Relaxed structures from a DFT study of a Si dangling bond (backed by three N) near the interface of Si3N4 on GaN(1-100)

They can include metastable forms and reference structures, such as a clean host or a free molecule. Learned potentials proposed many of the starting structures, and made any amorphous part.

A periodic cell (Ga80H17N150Si50, charge -1), relaxed in HSE06:
297
Lattice="12.7344 0 0 0 10.3688 0 -0.7444 -0.0573 24.4299" pbc="T T T"
Ga 4.681 2.413 0.446
Ga 7.779 2.588 0.44
Ga 10.934 2.43 0.514
N 4.555 4.462 0.53
N 1.423 9.603 0.623
Ga 1.463 2.52 0.653
N 1.291 4.571 0.699
N 7.687 4.605 0.698
N 10.841 9.684 0.69
N 10.822 4.452 0.752
Ga 1.276 7.68 0.906
Ga 4.547 7.744 0.923
Ga 10.833 7.72 0.924
N 4.728 9.683 0.856
Ga 7.71 7.706 0.952
N 7.764 9.646 0.977
N 9.333 1.946 1.541
Ga 12.537 10.331 1.514
N 3.09 1.927 1.6
N 12.538 1.917 1.553
N 6.25 1.986 1.58
Ga 2.951 5.132 1.573
Ga 3.026 10.335 1.633
Ga 9.351 0.007 1.728
Ga 6.1 5.124 1.68
Ga 9.273 5.134 1.733
Ga 12.437 5.14 1.687
Ga 6.216 0.05 1.788
N 2.911 7.082 1.757
N 6.099 7.061 1.836
N 12.411 7.098 1.849
N 9.278 7.073 1.876
Ga 12.519 2.539 3.43
Ga 3.021 2.559 3.442
Ga 9.337 2.555 3.438
N 2.969 4.513 3.442
N 12.525 9.719 3.423
Ga 6.18 2.57 3.451
N 6.126 4.511 3.509
N 9.303 4.496 3.546
N 12.49 4.492 3.512
N 2.976 9.7 3.475
Ga 2.937 7.735 3.568
Ga 6.128 7.75 3.615
Ga 9.309 7.751 3.643
Ga 12.476 7.759 3.617
N 6.165 9.715 3.586
N 9.354 9.715 3.551
N 1.397 1.934 4.369
N 4.59 1.933 4.411
N 7.76 1.935 4.411
N 10.934 1.928 4.391
Ga 1.37 5.141 4.402
Ga 4.534 5.155 4.429
Ga 1.375 10.348 4.38
Ga 10.961 10.348 4.421
Ga 4.551 10.35 4.44
Ga 10.908 5.142 4.458
Ga 7.715 5.154 4.46
N 1.351 7.1 4.484
N 4.523 7.11 4.496
N 7.71 7.106 4.529
N 10.9 7.099 4.534
Ga 7.762 10.355 4.469
Ga 1.387 2.562 6.235
N 1.377 9.706 6.23
Ga 4.574 2.574 6.261
Ga 7.751 2.57 6.269
Ga 10.936 2.556 6.257
N 1.382 4.516 6.254
N 4.553 4.526 6.272
N 7.724 4.518 6.292
N 10.913 4.507 6.295
Ga 1.365 7.745 6.305
Ga 10.908 7.742 6.345
Ga 4.542 7.756 6.321
Ga 7.722 7.752 6.343
N 4.546 9.713 6.271
N 7.754 9.708 6.285
N 10.953 9.702 6.263
Ga 2.953 -0.018 7.181
Ga 6.15 -0.01 7.168
N -0.196 1.923 7.186
N 2.975 1.939 7.186
N 6.158 1.946 7.209
N 9.347 1.928 7.194
Ga -0.213 5.138 7.196
Ga 9.314 5.145 7.227
Ga 2.966 5.158 7.207
Ga 6.139 5.164 7.225
N 2.951 7.114 7.226
N 6.128 7.119 7.247
N 9.308 7.1 7.248
N 12.511 7.096 7.222
Ga -0.193 10.336 7.191
Ga 9.355 10.341 7.176
Ga 2.986 2.588 9.037
N -0.205 4.492 9.031
Ga -0.239 7.729 9.049
N -0.179 9.687 9.026
N 2.965 9.717 9.012
N 6.155 9.73 8.978
N 9.348 9.686 8.986
Ga -0.188 2.539 9.051
Ga 6.166 2.598 9.07
Ga 9.349 2.557 9.052
N 2.987 4.538 9.052
N 6.148 4.542 9.062
N 9.297 4.506 9.064
Ga 9.289 7.731 9.083
Ga 2.957 7.76 9.053
Ga 6.136 7.774 9.083
Ga 4.573 0.038 9.88
Ga 7.759 -0.012 9.881
N 10.895 7.055 9.943
Ga 10.938 10.294 9.916
N 1.422 1.914 9.992
N 10.952 1.882 9.967
N 4.558 1.998 10.01
N 7.764 1.952 9.995
Ga 1.381 5.137 9.967
Ga 10.916 5.101 9.953
Ga 4.58 5.181 10.022
Ga 7.712 5.161 10.05
N 1.355 7.099 9.951
N 4.538 7.135 9.99
N 7.698 7.114 10.042
Ga 1.402 10.327 9.997
N 7.765 9.693 11.644
N 4.626 9.788 11.649
N 10.952 9.593 11.693
Ga 1.465 2.528 11.843
Ga 10.978 2.465 11.831
N 10.908 4.407 11.75
N 1.412 4.473 11.785
Ga 10.838 7.65 11.774
Ga 1.303 7.739 11.763
Ga 4.497 7.832 11.799
Ga 7.805 2.603 11.865
Ga 4.571 2.676 11.883
N 4.615 4.623 11.884
N 7.663 4.555 11.906
Ga 7.661 7.771 11.909
N 1.44 9.697 11.855
Ga 6.239 0.049 12.57
N -0.294 6.963 12.636
Ga 9.364 10.154 12.636
N -0.093 1.857 12.748
N 6.181 1.973 12.653
Ga -0.23 4.963 12.716
N 2.863 7.106 12.707
Ga 3.147 -0.03 12.774
N 9.389 1.748 12.779
Ga 9.339 4.972 12.792
Ga 2.949 5.171 12.769
N 9.277 6.952 12.77
Ga -0.223 10.252 12.754
N 6.012 7.377 12.94
N 3.038 1.933 12.981
Ga 6.126 5.312 13.057
H 6.179 2.154 13.657
N 3.856 9.168 14.137
H 11.982 9.881 14.146
Si 2.683 7.985 14.237
N 8.967 9.204 14.21
Si -0.287 7.415 14.308
N 9.315 3.898 14.361
N -0.302 4.046 14.352
N 3.171 4.351 14.415
Si 5.471 8.566 14.38
N 6.391 9.973 14.393
Si 9.579 2.206 14.507
Si -0.104 2.384 14.462
Si 9.281 7.552 14.459
N 1.068 8.445 14.614
Si 2.908 2.67 14.66
N 6.016 5.013 14.994
N 10.89 7.503 14.961
N 11.166 1.778 15.108
Si 7.902 10.048 15.225
N 1.399 2.141 15.393
N 0.303 6.283 15.426
Si 4.477 4.432 15.532
N 8.424 6.327 15.485
H 11.155 0.879 15.574
N 8.572 1.263 15.596
N 2.891 7.161 15.697
N 4.262 2.664 15.813
N 5.588 7.589 15.768
Si 9.178 4.687 15.855
Si -0.363 4.824 15.858
H 10.943 7.293 15.951
Si 6.769 6.324 16.052
Si 1.286 7.446 16.105
H 7.323 3.535 16.42
N 10.777 4.85 16.514
N 7.784 9.081 16.604
Si 4.21 7.124 16.703
H 6.818 8.894 16.84
N 2.221 0.103 16.907
N 8.242 3.577 16.857
N 4.262 5.381 16.987
Si 1.59 1.742 17.146
H 1.564 4.864 17.146
N 0.628 4.489 17.243
Si 8.619 1.884 17.293
Si 4.403 2.243 17.479
N 0.797 8.012 17.578
N 6.602 6.265 17.895
Si 8.834 9.542 17.942
Si 1.037 9.714 17.868
N 12.05 9.931 17.912
N 4.759 0.61 18.04
N 2.821 2.518 18.139
Si 10.865 5.321 18.133
N 3.838 8.098 18.09
Si 3.424 9.846 18.11
N 0.194 1.97 18.25
N 5.596 3.3 18.239
N 7.685 0.765 18.266
N 10.072 2.147 18.267
Si 5.369 5.095 18.253
N 10.922 7.004 18.316
Si 12.054 8.222 18.445
Si 11.392 0.989 18.655
Si 0.347 3.66 18.721
H 2.321 6.186 18.853
Si 6.233 0.289 18.987
N 9.331 5.12 18.976
N 8.495 8.075 18.956
Si 6.906 7.555 19.247
N 11.569 4.201 19.257
N 2.088 9.841 19.25
Si 9.947 3.512 19.406
Si 9.537 6.834 19.387
Si 3.411 6.986 19.408
N 6.053 9.022 19.365
N 4.738 5.83 19.708
Si 5.789 2.752 19.895
Si 2.746 2.874 19.858
N 1.551 4.151 19.919
H 7.491 4.348 19.894
N -0.167 8.377 20.061
H 5.331 8.934 20.071
N 11.031 0.457 20.362
N 6.011 1.163 20.511
N 4.303 3.244 20.506
Si 1.462 8.91 20.511
N 6.938 3.838 20.587
N 2.796 7.81 20.81
N 9.435 2.823 20.935
H 12.06 3.312 20.93
N 2.086 1.8 20.993
N 9.97 6.859 21.016
N 6.855 7.244 20.984
Si 4.77 4.779 21.103
H 10.677 6.153 21.228
Si 11.855 9.508 21.153
H 2.704 1.077 21.324
H 6.969 6.282 21.261
Si 10.602 1.697 21.548
Si 1.74 4.957 21.461
N 12.074 2.532 21.58
N 0.68 9.757 21.811
Si 8.009 3.225 21.87
N 3.341 5.2 21.877
Si 0.938 2.303 22.148
Si 5.875 1.006 22.284
N 1.15 6.363 22.364
Si 9.772 7.814 22.379
Si 6.923 8.261 22.426
H 11.561 3.894 22.462
Si 2.607 7.429 22.495
N 10.964 9.05 22.524
N 8.503 9.018 22.65
N 1.212 3.896 22.667
N 5.568 4.838 22.684
N 5.733 9.585 22.677
N 7.104 2.099 22.908
N 8.438 4.591 22.859
N 11.446 4.83 22.875
N 2.679 9.165 23.11
N 10.122 1.309 23.195
N 4.422 1.247 23.309
Si 0.325 5.171 23.424
Si 4.065 5.282 23.426
Si 9.821 10.007 23.377
Si 1.206 10.062 23.38
Si 6.984 5.327 23.514
Si 4.176 9.915 23.528
N 1.011 1.371 23.562
Si 9.942 5.149 23.575
N 6.881 7.023 23.637
N 9.88 6.811 23.733
N 3.728 6.91 23.68
H 0.012 6.826 24.074
H 6.957 9.841 24.421

A periodic cell (Ga160H35N300Si100, charge +1), relaxed in HSE06:
595
Lattice="12.7344 10.3688 0 -12.7344 10.3688 0 -0.7444 -0.0573 24.4299" pbc="T T T"
H 7.693 9.926 0.034
Ga -8.052 12.796 0.444
Ga -1.789 2.445 0.538
N 4.562 4.481 0.491
Ga -1.796 12.808 0.539
Ga 4.674 12.812 0.474
Ga -4.951 12.973 0.455
Ga 7.784 12.971 0.466
N 4.556 14.851 0.533
N -11.308 9.617 0.612
N 1.426 9.614 0.622
Ga 1.47 2.53 0.657
N -1.899 4.46 0.743
N -5.045 4.613 0.696
N 1.303 4.579 0.68
N -1.891 9.69 0.698
N 10.848 9.695 0.704
Ga 1.46 12.902 0.67
N 1.293 14.949 0.705
N -5.034 14.992 0.694
N -8.001 9.697 0.85
N -1.905 14.826 0.761
Ga -1.896 7.726 0.932
Ga 1.282 7.691 0.909
Ga -8.181 7.758 0.935
Ga 4.557 7.755 0.927
N 4.733 9.702 0.873
Ga 1.28 18.064 0.917
Ga -5.019 7.716 0.964
Ga 7.713 7.721 1.016
N -4.966 9.655 0.978
N 7.77 9.66 1.014
Ga -1.898 18.098 0.954
Ga -0.195 10.337 1.528
Ga 12.547 10.34 1.529
N -3.401 12.321 1.544
N 9.34 12.325 1.545
N -0.185 1.924 1.556
Ga 2.96 5.138 1.565
Ga -9.703 10.346 1.635
N -9.637 12.306 1.595
N -0.194 12.29 1.563
N 3.089 12.306 1.607
N -6.484 12.367 1.572
N 6.251 12.367 1.586
Ga 2.951 15.512 1.587
Ga -3.451 5.141 1.735
Ga -0.282 5.145 1.684
Ga 6.105 5.133 1.674
N 2.919 7.09 1.745
Ga 3.026 10.347 1.651
Ga -3.382 10.382 1.739
Ga -3.453 15.509 1.75
Ga -0.29 15.516 1.703
Ga 6.106 15.505 1.69
N -6.63 7.07 1.838
N -0.312 7.103 1.842
Ga -6.514 10.428 1.79
Ga 6.218 10.432 1.819
Ga 9.36 10.388 1.752
N 2.914 17.462 1.756
N -3.45 7.078 1.876
N 6.093 7.068 1.851
N -3.447 17.447 1.901
N -0.315 17.476 1.857
Ga -0.209 2.545 3.437
Ga 3.025 2.564 3.443
N 2.974 4.518 3.43
N -0.205 9.719 3.426
Ga -3.396 12.925 3.449
Ga -0.213 12.911 3.443
N 2.972 14.886 3.446
N -0.205 20.091 3.427
N -3.427 4.5 3.543
N -0.239 4.496 3.505
N -9.756 9.704 3.47
N 2.977 9.701 3.481
Ga -6.554 12.943 3.452
Ga 3.021 12.933 3.456
Ga 6.181 12.946 3.466
Ga 9.34 12.929 3.451
N -6.607 14.882 3.5
N -0.241 14.863 3.519
N 6.13 14.884 3.511
Ga 2.939 7.736 3.568
Ga -6.603 7.755 3.621
Ga -3.42 7.752 3.648
Ga -0.252 7.759 3.618
Ga 6.123 7.753 3.634
N -6.567 9.718 3.582
N -3.378 9.716 3.554
N 6.165 9.717 3.604
N 9.359 9.719 3.566
N -3.428 14.865 3.554
Ga -0.252 18.131 3.629
Ga 2.94 18.108 3.573
Ga 9.315 7.755 3.668
N -1.795 1.93 4.392
N 1.403 1.936 4.367
Ga 1.375 5.142 4.4
Ga 4.536 5.156 4.426
Ga -1.771 10.346 4.427
Ga 1.377 10.347 4.391
Ga -11.354 10.351 4.383
Ga -8.18 10.352 4.44
Ga 10.966 10.35 4.433
N -8.142 12.303 4.406
N -4.975 12.303 4.409
N -1.799 12.295 4.394
N 1.4 12.301 4.375
N 4.591 12.303 4.416
N 7.762 12.304 4.415
Ga 1.373 15.51 4.41
Ga 4.537 15.527 4.435
Ga -1.82 5.143 4.458
Ga -5.015 5.156 4.463
N -8.208 7.111 4.494
N -5.019 7.107 4.528
N -1.828 7.099 4.531
N 1.356 7.1 4.481
N 4.519 7.109 4.501
N 7.709 7.106 4.534
Ga -4.972 10.354 4.471
Ga 4.549 10.352 4.455
Ga 7.764 10.356 4.483
Ga -5.02 15.523 4.462
Ga -1.823 15.511 4.467
N -1.827 17.467 4.541
N 1.358 17.469 4.483
Ga 1.389 2.56 6.233
N 1.383 4.513 6.25
N -11.356 9.702 6.228
N 1.381 9.701 6.237
Ga 1.39 12.925 6.242
Ga -1.798 2.554 6.26
N -5.009 4.514 6.292
N -1.82 4.504 6.292
N 4.552 4.522 6.267
Ga -5.01 7.748 6.343
Ga -1.823 7.737 6.345
Ga 1.367 7.74 6.306
Ga 7.719 7.748 6.349
Ga -8.19 7.752 6.319
Ga 4.538 7.753 6.325
N -8.188 9.709 6.267
N -4.98 9.703 6.284
N -1.779 9.696 6.265
N 4.545 9.709 6.28
N 7.752 9.704 6.295
N 10.953 9.698 6.27
Ga -8.161 12.939 6.258
Ga -4.985 12.934 6.267
Ga -1.798 12.919 6.26
Ga 4.574 12.939 6.268
Ga 7.751 12.935 6.275
N -5.013 14.882 6.29
N -1.821 14.87 6.298
N 1.385 14.878 6.257
N 4.555 14.89 6.273
Ga 1.369 18.11 6.304
Ga -1.824 18.107 6.35
N -0.195 1.918 7.184
Ga -3.419 5.139 7.224
Ga -0.212 5.134 7.192
Ga 2.966 5.154 7.202
Ga 6.136 5.158 7.22
N -6.605 7.112 7.244
N -3.424 7.092 7.246
N -0.22 7.09 7.222
N 2.951 7.109 7.232
N 6.124 7.113 7.248
Ga -12.925 10.332 7.188
Ga -9.781 10.347 7.175
Ga -3.378 10.334 7.173
Ga -0.19 10.328 7.193
Ga 2.955 10.345 7.192
Ga 9.354 10.336 7.182
Ga -6.584 10.353 7.164
Ga 6.149 10.354 7.177
N -9.759 12.303 7.181
N -6.578 12.308 7.205
N -3.389 12.288 7.191
N -0.195 12.283 7.188
N 2.977 12.301 7.193
N 6.158 12.309 7.215
N 9.347 12.291 7.197
Ga -3.422 15.507 7.222
Ga -0.211 15.5 7.194
Ga 2.968 15.52 7.206
Ga 6.14 15.526 7.224
N -3.427 17.461 7.245
N -0.218 17.456 7.216
N 2.955 17.475 7.221
Ga -0.19 2.533 9.044
N -0.208 4.485 9.029
N 2.984 4.531 9.049
Ga -0.236 7.72 9.048
Ga -9.777 7.751 9.042
N -9.773 9.708 9.007
N -6.582 9.72 8.974
N -3.386 9.674 8.983
N -0.174 9.677 9.03
N 2.972 9.71 9.028
N 6.153 9.722 8.988
N 9.342 9.678 8.994
Ga -3.388 12.914 9.045
Ga -0.188 12.896 9.048
Ga 2.987 12.945 9.041
Ga -9.752 12.95 9.028
N -0.205 14.847 9.029
Ga -0.234 18.089 9.036
N -0.179 20.046 9.023
Ga -3.389 2.549 9.052
N -3.44 4.497 9.064
Ga -3.445 7.72 9.079
Ga -6.6 7.763 9.075
Ga 2.958 7.754 9.057
Ga 6.13 7.766 9.078
Ga -6.573 12.957 9.06
Ga 6.164 12.957 9.072
N -6.593 14.901 9.058
N -3.441 14.863 9.06
N 2.988 14.895 9.053
N 6.147 14.9 9.062
Ga -3.448 18.091 9.074
Ga -1.822 5.091 9.945
N -1.838 7.044 9.943
Ga -4.977 10.343 9.868
Ga -1.796 10.28 9.908
Ga 7.753 10.348 9.886
Ga 10.939 10.285 9.908
Ga -8.167 10.396 9.866
Ga 4.579 10.396 9.9
Ga -1.82 15.454 9.937
N -1.836 17.407 9.921
N 1.358 17.455 9.94
N -1.784 1.872 9.966
N 1.419 1.906 9.986
Ga -5.024 5.149 10.043
Ga 1.378 5.132 9.958
Ga 4.574 5.175 10.011
N -8.198 7.122 9.982
N -5.038 7.101 10.039
N 1.357 7.092 9.958
N 4.538 7.129 10.001
N 7.693 7.102 10.032
Ga -11.335 10.32 9.988
Ga 1.404 10.316 10
N -1.786 12.235 9.963
N -4.974 12.306 9.988
N 1.42 12.27 9.995
N 7.762 12.311 10.004
N -8.181 12.356 10.003
N 4.559 12.356 10.023
Ga -5.026 15.518 10.033
Ga 1.38 15.494 9.958
Ga 4.578 15.537 10.015
N -4.975 9.678 11.636
N -8.121 9.774 11.638
N -1.834 4.397 11.75
N -1.782 9.582 11.692
N 10.954 9.575 11.687
N 7.755 9.682 11.656
N 4.643 9.783 11.681
N -1.83 14.751 11.739
Ga -1.882 18.002 11.735
Ga 1.304 18.099 11.741
Ga -1.759 2.455 11.82
Ga 1.455 2.524 11.826
N 1.405 4.469 11.781
Ga -1.894 7.638 11.766
Ga 1.31 7.733 11.765
Ga -8.247 7.818 11.78
Ga 4.504 7.825 11.807
Ga -1.761 12.81 11.817
Ga -4.943 12.949 11.847
Ga 1.461 12.883 11.836
N 1.408 14.826 11.781
N -5.079 4.541 11.907
N 4.603 4.612 11.877
Ga -5.081 7.756 11.895
Ga 7.649 7.757 11.883
N -11.302 9.687 11.851
N 1.448 9.689 11.868
Ga -8.172 13.032 11.864
Ga 4.574 13.03 11.886
Ga 7.796 12.956 11.865
N -5.082 14.902 11.894
N 4.611 14.979 11.885
Ga -6.51 10.407 12.538
N -0.291 6.962 12.643
Ga -3.375 10.136 12.617
Ga 9.366 10.133 12.614
Ga 6.254 10.407 12.623
N -6.566 12.328 12.641
N -0.29 17.309 12.611
N -0.098 1.852 12.744
Ga -0.236 4.963 12.703
N 2.87 7.106 12.727
Ga -12.96 10.242 12.75
Ga -0.223 10.239 12.748
N 6.18 12.328 12.682
Ga -0.235 15.311 12.697
N -3.454 17.28 12.706
N 2.857 17.466 12.702
Ga -3.403 4.954 12.782
Ga 2.941 5.168 12.757
N -3.461 6.935 12.765
Ga -9.6 10.327 12.756
Ga 3.153 10.331 12.786
N -3.357 12.097 12.781
N 9.387 12.093 12.788
N -0.098 12.213 12.75
Ga -3.4 15.299 12.757
Ga 2.942 15.533 12.752
N -6.734 7.367 12.934
Ga -6.616 5.299 13.039
Ga 6.115 5.287 13.015
N 6.021 7.364 12.954
N -9.708 12.292 12.968
N 3.033 12.296 12.99
H -6.573 12.505 13.645
H 6.18 12.542 13.679
N -8.898 9.163 14.135
H -0.748 9.86 14.143
H -0.769 20.261 14.145
Si -10.07 7.979 14.224
N 8.978 9.146 14.183
N -3.768 9.189 14.204
N 3.879 9.166 14.171
N -0.321 4.05 14.345
Si -0.288 7.417 14.31
Si 2.695 7.987 14.252
Si -7.286 8.548 14.348
N -0.333 14.407 14.347
Si -0.283 17.752 14.276
Si -0.112 2.389 14.445
N -3.443 3.874 14.365
N 3.146 4.342 14.407
Si -3.454 7.533 14.441
Si 5.491 8.551 14.407
N -6.366 9.96 14.364
N -3.443 14.244 14.356
N 3.152 14.728 14.411
Si -3.429 17.861 14.356
Si -3.146 2.189 14.5
N 6.442 9.94 14.474
Si -3.163 12.551 14.498
Si -0.12 12.748 14.452
N 1.075 8.439 14.633
Si -9.843 13.024 14.63
Si 2.891 13.046 14.646
N 1.045 18.806 14.6
N -1.847 17.809 14.916
N -1.849 7.497 14.964
N -6.739 15.335 14.963
N 6.006 15.37 14.991
N -1.565 1.784 15.121
N -1.58 12.136 15.115
Si -4.861 10.027 15.176
Si 7.985 9.998 15.245
N 1.386 2.145 15.381
N 0.292 6.283 15.44
N 1.384 12.523 15.395
N 0.3 16.637 15.417
H -1.556 0.867 15.546
Si 4.449 4.407 15.508
N -4.322 6.314 15.486
H -1.575 11.212 15.528
Si 4.458 14.81 15.518
N -4.316 16.693 15.458
N -4.162 11.587 15.615
N 8.614 11.583 15.626
N 2.895 7.17 15.727
N 2.86 17.536 15.699
Si -3.57 4.676 15.847
Si -0.377 4.821 15.847
N -7.172 7.576 15.753
N 5.614 7.557 15.785
N -8.485 13.008 15.785
N 4.244 13.045 15.808
Si -3.555 15.034 15.841
Si -0.373 15.186 15.848
H -1.797 7.27 15.949
H -1.803 17.602 15.905
Si 6.744 6.247 15.975
Si -5.985 6.308 16.029
Si 1.281 7.44 16.11
Si 1.254 17.822 16.093
H -5.399 13.856 16.401
H 7.31 13.882 16.447
N -1.975 4.848 16.512
H 8.448 8.075 16.504
N -5.05 9.03 16.537
N -1.972 15.217 16.514
Si -8.553 7.126 16.692
Si 4.225 7.112 16.709
H -6.027 8.787 16.667
N 8.123 9.021 16.663
N -4.498 3.547 16.869
N -10.582 10.464 16.892
N 2.178 10.476 16.894
N -4.488 13.911 16.854
N 4.234 5.349 16.988
N 4.246 15.751 16.985
Si 1.578 1.749 17.121
H 1.559 4.835 17.113
Si 1.577 12.129 17.135
H 1.547 15.236 17.135
N 0.619 4.474 17.229
N 0.612 14.86 17.243
Si -4.103 12.233 17.279
Si 8.641 12.241 17.273
Si -8.346 12.574 17.44
Si 4.357 12.662 17.467
N 0.796 8.007 17.594
H -2.853 9.782 17.595
N 0.718 18.393 17.555
N 6.638 6.135 17.799
N -6.139 6.258 17.892
Si -4.229 9.46 17.946
Si -11.786 9.723 17.854
Si 0.997 9.718 17.86
N -0.804 20.293 17.941
N -0.723 9.922 17.952
N -8.004 10.946 18.017
N 4.685 11.004 17.995
Si -1.894 5.325 18.123
N -8.928 8.105 18.077
N 3.895 8.125 18.107
Si -9.375 9.834 18.088
Si 3.373 9.852 18.088
N -9.915 12.881 18.113
N 2.793 12.914 18.144
Si -1.9 15.673 18.132
Si 5.396 5.01 18.173
N 7.626 11.064 18.236
N -7.105 13.603 18.183
N 5.58 13.666 18.249
Si 5.351 15.475 18.249
N 0.201 1.974 18.266
N -2.683 2.086 18.299
N -1.837 7.016 18.32
Si 7.892 9.307 18.269
N -5.038 11.027 18.286
N 0.206 12.35 18.27
N -2.664 12.45 18.279
N -1.882 17.363 18.349
Si -0.661 8.191 18.487
Si -0.719 18.56 18.48
Si -1.28 1.035 18.718
Si 0.342 3.68 18.719
Si -1.261 11.396 18.713
Si 0.346 14.052 18.73
H 2.549 6.078 18.949
H 2.309 16.559 18.858
N -3.421 5.122 18.979
N -4.29 8.068 18.958
Si -6.567 10.628 19.006
Si 6.064 10.783 18.971
N -3.432 15.43 18.991
N 8.328 7.855 19.078
N 6.292 9.078 19.149
N -1.186 4.196 19.232
N -10.713 9.842 19.223
N 2.061 9.853 19.234
N -1.187 14.552 19.244
Si 6.659 7.202 19.325
Si -5.892 7.503 19.273
Si -2.797 3.508 19.418
Si -3.214 6.834 19.394
N -6.719 8.994 19.397
Si -2.794 13.839 19.415
Si 3.39 17.377 19.404
Si 3.506 7.058 19.452
Si -3.226 17.107 19.454
N 5.035 5.991 19.683
N 4.746 16.242 19.703
Si 2.743 2.906 19.824
N 1.55 4.177 19.895
H -5.229 4.34 19.879
Si -6.948 13.118 19.863
Si 5.76 13.177 19.926
Si 2.724 13.274 19.871
N 1.536 14.551 19.924
H -5.263 14.744 19.923
N -0.15 8.362 20.092
H -7.417 8.919 20.13
H 6.529 9.102 20.147
N -0.184 18.737 20.08
N -1.693 10.825 20.373
N 11.027 10.833 20.381
N -8.42 13.718 20.389
Si -11.285 8.921 20.515
Si 1.475 8.934 20.522
N -6.757 11.542 20.493
N 5.948 11.551 20.508
N 4.28 13.67 20.516
N -5.835 14.225 20.594
N 6.962 14.201 20.58
N -9.942 7.838 20.804
N 2.841 7.872 20.817
N -3.284 2.831 20.949
H -0.657 3.353 20.95
N -3.326 13.169 20.933
N -2.772 6.89 21.011
N -5.861 7.228 21.002
N -10.594 12.206 20.99
N 2.082 12.192 21.002
H -0.695 13.717 20.954
Si 4.9 4.789 21.095
N 6.695 7.367 21.095
Si 4.746 15.208 21.116
N -2.767 17.21 21.06
H -2.058 6.189 21.22
Si -0.868 9.505 21.178
Si -0.877 19.879 21.175
H -5.723 6.273 21.292
H -9.954 11.512 21.343
H -2.04 16.527 21.291
Si 1.797 4.996 21.441
H 2.734 11.517 21.375
H 5.962 6.797 21.497
Si 1.723 15.364 21.472
Si -2.105 1.72 21.574
N -0.623 2.543 21.558
Si -2.137 12.069 21.57
N -0.669 12.913 21.572
N 3.421 5.254 21.784
N -12.054 9.788 21.804
N 0.691 9.774 21.819
Si -4.713 3.244 21.883
Si -4.733 13.607 21.888
N 3.324 15.627 21.884
Si 0.978 2.335 22.143
Si 0.93 12.701 22.159
Si -6.861 11.378 22.296
Si 5.854 11.418 22.334
N 1.208 6.393 22.351
Si -2.965 7.829 22.39
Si -5.804 8.27 22.442
N 1.139 16.769 22.367
Si -2.953 18.186 22.413
H -1.152 3.924 22.463
Si 2.629 7.488 22.507
Si 6.952 8.339 22.543
N -1.766 9.058 22.537
H -1.175 14.287 22.479
Si 2.613 17.814 22.497
N -1.757 19.417 22.543
N 1.259 3.937 22.641
N -4.228 9.034 22.65
N 8.53 9.049 22.656
N -6.999 9.593 22.665
N 5.756 9.652 22.748
N 1.201 14.296 22.667
N 5.565 15.234 22.676
N -7.129 15.261 22.685
N -4.288 4.612 22.855
N -1.265 4.865 22.856
N -5.64 12.482 22.903
N 7.102 12.494 22.906
N -4.283 14.973 22.857
N -1.287 15.229 22.874
N -10.054 9.184 23.096
N 2.689 9.205 23.119
N -2.614 11.686 23.206
N 10.148 11.692 23.207
N -8.315 11.627 23.293
N 4.395 11.662 23.316
Si 0.355 5.204 23.413
Si 4.076 5.312 23.393
Si -2.909 10.017 23.396
Si 9.853 10.025 23.404
Si -11.52 10.086 23.377
Si 1.207 10.09 23.394
Si 0.322 15.575 23.444
Si 4.064 15.676 23.44
Si -5.748 5.339 23.52
Si -8.56 9.923 23.527
Si -5.712 15.739 23.525
N 1.036 1.399 23.552
Si -2.774 5.162 23.575
N -5.847 7.034 23.646
Si 4.174 9.959 23.565
N 1.001 11.765 23.566
Si -2.785 15.526 23.595
N -2.848 6.822 23.734
N -8.997 6.938 23.684
N 3.759 6.942 23.662
N 6.894 7.064 23.693
N -2.863 17.188 23.762
H 0.025 6.818 24.071
H -0.003 17.177 24.1
H -5.765 9.854 24.424
